Sr₅(BO₃)₃F (Pnma, No. 62), Vac(B)⁰, 4c site (0.22, 0.25, 0.61), under B-rich conditions / DFT (r2SCAN) / defect formation energy without geometry optimisation: 10.44 eV / ΔM_tot: 1 Bohr magnetons
K₂Mn₂C₁₂O₁₂·2H₂O (P2₁/c, No. 14), Vac(O)⁰, in the oxygen-rich limit, 4e position at fractional coordinates 0.39, 0.17, 0.56 / r²SCAN+rVV10 / defect formation energy without geometry optimisation: 6.50 eV / ΔM_tot: 0.0 Bohr magnetons
SrRuO3 (I4/mcm), neutral O vacancy, site 4a at 0 0 0.25, O-rich / DFT (r2SCAN) / defect formation energy without geometry optimisation: 4.25 eV / ΔM_tot: 1.9 Bohr magnetons
η-Ti₄Ni₂O, Vac(O)⁰, oxygen chemical potential at its upper limit / DFT (r2SCAN) / defect formation energy without geometry optimisation: 6.35 eV / ΔM_tot: 0.0 Bohr magnetons
CeMgNi₄ (F4̄3m, No. 216), Vac(Ce)⁰, cerium chemical potential at its upper limit / DFT (r2SCAN) (remark: ends as Mg on Ce's site beside a vacancy of Mg) / defect formation energy without geometry optimisation: 4.26 eV / ΔM_tot: 0.0 Bohr magnetons
CaCu₄Al₈ (I4/mmm, No. 139), Vac(Cu)⁰, copper chemical potential at its upper limit / DFT (r2SCAN) / defect formation energy without geometry optimisation: 1.19 eV / ΔM_tot: 0.0 Bohr magnetons
τ4-FeAl₃Si₂ (Pbcn, No. 60), Vac(Fe)⁰, iron chemical potential at its upper limit / DFT (r2SCAN) / defect formation energy without geometry optimisation: 3.03 eV / ΔM_tot: 0.0 Bohr magnetons
Na5Tb4Si4O16F (I-4), neutral F vacancy, F-rich / DFT (r2SCAN) / defect formation energy without geometry optimisation: 6.77 eV / change in total magnetization ΔM (4f moments not counted): 1 Bohr magnetons
YMg2Ni9 (R-3m), neutral Y vacancy, Y-rich / DFT (r2SCAN) / defect formation energy without geometry optimisation: 4.98 eV / ΔM_tot: 2.4 Bohr magnetons
HoTiGe (P4/nmm, No. 129), Vac(Ti)⁰, titanium chemical potential at its upper limit / DFT (r2SCAN) / defect formation energy without geometry optimisation: 2.61 eV / change in total magnetization ΔM (4f moments not counted): 0.8 Bohr magnetons
SrAl₄ (I4/mmm, No. 139), Vac(Sr)⁰, strontium chemical potential at its upper limit / DFT (r2SCAN) / defect formation energy without geometry optimisation: 2.86 eV
V₄Al₂₃ (P6₃/mmc, No. 194), Va(Al)⁰, 12k site at (0.21, 0.42, 0.53), Al-rich conditions / DFT (r2SCAN) / defect formation energy without geometry optimisation: 0.89 eV / ΔM_tot: 0.0 Bohr magnetons
SnSO₄ (Pnma, No. 62), Vac(O)⁰, 4c site (0.42, 0.25, 0.9), under O-rich conditions / r²SCAN+rVV10 / defect formation energy without geometry optimisation: 3.08 eV / ΔM_tot: 0.0 Bohr magnetons
Mg9Si5 (P63/m), neutral Si vacancy, site 4e at 0 0 0.1, Si-rich / DFT (r2SCAN) / defect formation energy without geometry optimisation: 1.57 eV / ΔM_tot: 0.0 Bohr magnetons
ZrCuSi₂ (P4/nmm, No. 129), Vac(Si)⁰, 2c site (0.25, 0.25, 0.83), under Si-rich conditions / DFT (r2SCAN) / defect formation energy without geometry optimisation: 2.22 eV / ΔM_tot: 0.0 Bohr magnetons
Zr5MnSb3 (P-62m), neutral Mn vacancy, Mn-rich / DFT (r2SCAN) / defect formation energy without geometry optimisation: 0.40 eV / ΔM_tot: 4.3 Bohr magnetons